First-principles data

Calculations on CaSb2F12 in No. 5 with r2SCAN+rVV10 and r2SCAN yield an electron–LO-phonon coupling constant αe of 4.21, an e⁻ polaron binding energy of 202 meV, a conduction-band polaron mass of 2.3 mₑ and an average LO phonon energy of 45 meV.